Computed values

Q: What does r2SCAN give for FePd3Al4 (space group P4/mmm)?
A: The volumetric mass density is 7.439 g/cm³, the average nearest-neighbor distance ⟨d<sub>NN</sub>⟩ is 2.573 Å, the lattice parameter a is 2.962 Å, the c is 12.29 Å and the average of the 8 shortest interatomic distances from the Pd site is 2.641 Å.

Task: estimate the r2SCAN result for hexagonal SrAlGa<sub>4</sub> (space group No. 191).
Answer: volumetric mass density 5.324 g/cm³, average nearest-neighbor distance ⟨d<sub>NN</sub>⟩ 2.774 Å, lattice parameter a 4.482 Å, c 7.056 Å and average of the 12 shortest interatomic distances from the Al site 2.940 Å

Q: What does r2SCAN give for tetragonal VMoN (space group No. 129)?
A: The volumetric mass density is 8.088 g/cm³, the average nearest-neighbor distance ⟨d<sub>NN</sub>⟩ is 2.061 Å, the lattice parameter a is 2.902 Å, the c is 7.844 Å and the average of the 5 shortest interatomic distances from the V site is 2.071 Å.

Task: estimate the r2SCAN result for monoclinic ordered Hf<sub>0.25</sub>Zr<sub>0.75</sub>Ga (space group No. 8).
Answer: volumetric mass density 7.971 g/cm³, average nearest-neighbor distance ⟨d<sub>NN</sub>⟩ 2.662 Å, lattice parameter a 7.853 Å, b 7.624 Å, c 5.454 Å and angle β between the conventional lattice vectors a and c 111.1 deg